Simulation summary

decomposition of surface-bound AlH2F to surface-bound AlH2 and fluorine adatom on Mo(110) by harmonic transition-state theory on optB88-vdW//rev-vdW-DF2 (remark: the same calculation in rev-vdW-DF2 missed its lab check on barriers) => log10 of the forward rate coefficient in s⁻¹ at 200 °C 2.2, log10 of the forward rate coefficient in s⁻¹ at 300 °C 4.0, log10 of the forward rate coefficient in s⁻¹ at 400 °C 5.3, base-10 logarithm of the per-site reverse rate constant in s⁻¹ at 300 °C and unit coverages 10.3, log10 of the reactive sticking coefficient at 300 °C 0.0
the reaction chain-C6* → 2 CCC* on Al/Ni-terminated NiAl(110), chain-C6: a chain of bare carbon atoms by harmonic transition-state theory on rev-vdW-DF2 (remark: this method missed its lab check on barriers) => log10 of the forward rate coefficient in s⁻¹ at 200 °C -3.0, log10 of the forward rate coefficient in s⁻¹ at 300 °C -0.4, log10 of the forward rate coefficient in s⁻¹ at 400 °C 1.4, base-10 logarithm of the per-site reverse rate constant in s⁻¹ at 300 °C and unit coverages 6.6
surface step CH2C(CH2)CH2O* + O* → CH2C(CH2)CHO* + OH* on the (10-11) face of ruthenium by harmonic transition-state theory on r²SCAN+rVV10//rev-vdW-DF2 (remark: the same calculation in rev-vdW-DF2 missed its lab check on barriers) => log₁₀(k1/s⁻¹), forward step, per site with θ = 1 for each adsorbed reactant, T = 200 °C -4.3, log₁₀(k1/s⁻¹), forward step, per site with θ = 1 for each adsorbed reactant, T = 300 °C -1.2, log₁₀(k1/s⁻¹), forward step, per site with θ = 1 for each adsorbed reactant, T = 400 °C 0.9, base-10 logarithm of the per-site reverse rate constant in s⁻¹ at 300 °C and unit coverages -2.3
CHC* → CH* + C* on Ir(211) by harmonic transition-state theory on RPBE//rev-vdW-DF2 => log10 of the forward rate coefficient in s⁻¹ at 200 °C -0.5, log10 of the forward rate coefficient in s⁻¹ at 300 °C 1.9, log10 of the forward rate coefficient in s⁻¹ at 400 °C 3.6, base-10 logarithm of the per-site reverse rate constant in s⁻¹ at 300 °C and unit coverages 3.0
surface reaction HCO_ads → CH_ads + O_ads on Rh(111) with 4.0 × 10¹⁴ cm⁻² of preadsorbed CHC, 1.01 nm² cell by harmonic transition-state theory on r²SCAN+rVV10//rev-vdW-DF2 (remark: the same calculation in rev-vdW-DF2 missed its lab check on clean surfaces' barriers; the surface itself rearranges; the layer rearranges into a lower form than its reference; counts from the reactant's rearranged layer; the slab's lower magnetic state isn't used) => log10 of the forward rate coefficient in s⁻¹ at 200 °C -4.3, log10 of the forward rate coefficient in s⁻¹ at 300 °C -1.2, log10 of the forward rate coefficient in s⁻¹ at 400 °C 0.9
reaction CoCp(CO)2* → Co(cyclo[CCHCHCHCH])(CO)2* + H* on Al/Co-terminated CoAl(110) by harmonic transition-state theory on rev-vdW-DF2 (remark: this method missed its lab check on barriers; the program warned about an electronic state; it probably has a faster way to split) => log10 of the forward rate coefficient in s⁻¹ at 200 °C 12.1, log10 of the forward rate coefficient in s⁻¹ at 300 °C 12.2, log10 of the forward rate coefficient in s⁻¹ at 400 °C 12.3
AlCl3 + RhCl3 → AlCl4 + RhCl2 reaction with all species adsorbed on Al/Rh-terminated RhAl(110) by harmonic transition-state theory on r²SCAN+rVV10//rev-vdW-DF2 (remark: the same calculation in rev-vdW-DF2 missed its lab check on barriers; close to its periodic image, so may depend on the cell's size; an earlier saddle may be higher; further bonds break past the saddle) => log₁₀(k1/s⁻¹), forward step, per site with θ = 1 for each adsorbed reactant, T = 200 °C 9.8, log₁₀(k1/s⁻¹), forward step, per site with θ = 1 for each adsorbed reactant, T = 300 °C 10.2, log₁₀(k1/s⁻¹), forward step, per site with θ = 1 for each adsorbed reactant, T = 400 °C 10.4, base-10 logarithm of the per-site reverse rate constant in s⁻¹ at 300 °C and unit coverages 6.6
decomposition of surface-bound C2H5 to surface-bound C2H4 and hydrogen adatom on Ni(111) by harmonic transition-state theory on r²SCAN+rVV10//rev-vdW-DF2 (remark: the same calculation in rev-vdW-DF2 missed its lab check on barriers) => log10 of the forward rate coefficient in s⁻¹ at 200 °C 10.7, log10 of the forward rate coefficient in s⁻¹ at 300 °C 11.0, log10 of the forward rate coefficient in s⁻¹ at 400 °C 11.3, base-10 logarithm of the per-site reverse rate constant in s⁻¹ at 300 °C and unit coverages 7.7
CHNH* decomposition to CNH* + H* over Mo/N-terminated β-Mo2N(001) by harmonic transition-state theory on r²SCAN+rVV10//rev-vdW-DF2 (remark: the same calculation in rev-vdW-DF2 missed its lab check on barriers) => log10 of the forward rate coefficient in s⁻¹ at 200 °C 8.2, log10 of the forward rate coefficient in s⁻¹ at 300 °C 9.1, log10 of the forward rate coefficient in s⁻¹ at 400 °C 9.7
conversion of the SiHOC(CH3)(CHC(CH3)(O)) adsorbate to acetylacetonate and SiH adspecies at the Si-terminated (011) surface of the MnP-type phase of RhSi (unit cell with b < a < c), acac: acetylacetonate by harmonic transition-state theory on RPBE//rev-vdW-DF2 => log10 of the forward rate coefficient in s⁻¹ at 200 °C 1.9, log10 of the forward rate coefficient in s⁻¹ at 300 °C 4.1, log10 of the forward rate coefficient in s⁻¹ at 400 °C 5.6, base-10 logarithm of the per-site reverse rate constant in s⁻¹ at 300 °C and unit coverages 12.9
SiBrCl2* → SiCl2* + Br* on the Si/Ti-terminated C54-TiSi2(131) surface (lattice parameters a < b < c) by harmonic transition-state theory on optB88-vdW//rev-vdW-DF2 (remark: the same calculation in rev-vdW-DF2 missed its lab check on barriers) => log10 of the forward rate coefficient in s⁻¹ at 200 °C 12.5, log10 of the forward rate coefficient in s⁻¹ at 300 °C 12.5, log10 of the forward rate coefficient in s⁻¹ at 400 °C 12.5, base-10 logarithm of the per-site reverse rate constant in s⁻¹ at 300 °C and unit coverages 3.1
NiSi(010) surface step CHOH(ad) → COH(ad) + H(ad) (Ni/Si-terminated, cell edges b < a < c) by harmonic transition-state theory on RPBE//rev-vdW-DF2 => log10 of the forward rate coefficient in s⁻¹ at 200 °C 5.4, log10 of the forward rate coefficient in s⁻¹ at 300 °C 6.9, log10 of the forward rate coefficient in s⁻¹ at 400 °C 8.0, base-10 logarithm of the per-site reverse rate constant in s⁻¹ at 300 °C and unit coverages 7.5
the reaction NH2* → NH* + H* on Al-terminated RuAl(100) by harmonic transition-state theory on RPBE//rev-vdW-DF2 => log10 of the forward rate coefficient in s⁻¹ at 200 °C -1.7, log10 of the forward rate coefficient in s⁻¹ at 300 °C 0.9, log10 of the forward rate coefficient in s⁻¹ at 400 °C 2.8, base-10 logarithm of the per-site reverse rate constant in s⁻¹ at 300 °C and unit coverages 6.4
decomposition of surface-bound CCHCHCHC to surface-bound CCHCCHC and hydrogen adatom on Co(0001) by harmonic transition-state theory on rev-vdW-DF2 (remark: this method missed its lab check on barriers) => log10 of the forward rate coefficient in s⁻¹ at 200 °C 3.9, log10 of the forward rate coefficient in s⁻¹ at 300 °C 5.4, log10 of the forward rate coefficient in s⁻¹ at 400 °C 6.5, base-10 logarithm of the per-site reverse rate constant in s⁻¹ at 300 °C and unit coverages 8.9
the reaction CH3CC* → CH2CC* + H* on Ni-terminated δ-Ni2Si(100) (axes b < a < c) by harmonic transition-state theory on rev-vdW-DF2 (remark: this method missed its lab check on barriers) => log10 of the forward rate coefficient in s⁻¹ at 200 °C 3.2, log10 of the forward rate coefficient in s⁻¹ at 300 °C 4.6, log10 of the forward rate coefficient in s⁻¹ at 400 °C 5.6, base-10 logarithm of the per-site reverse rate constant in s⁻¹ at 300 °C and unit coverages 8.7
reaction Al(CH3)2(Cp)* → Al(CH3)2* + (Cp)* on Al-terminated θ-CuAl2(001) by harmonic transition-state theory on r²SCAN+rVV10//rev-vdW-DF2 (remark: the same calculation in rev-vdW-DF2 missed its lab check on barriers; DFT didn't follow the whole path) => log10 of the forward rate coefficient in s⁻¹ at 200 °C 10.0, log10 of the forward rate coefficient in s⁻¹ at 300 °C 10.5, log10 of the forward rate coefficient in s⁻¹ at 400 °C 10.8, base-10 logarithm of the per-site reverse rate constant in s⁻¹ at 300 °C and unit coverages 7.4, log10 of the reactive sticking coefficient at 300 °C 0.0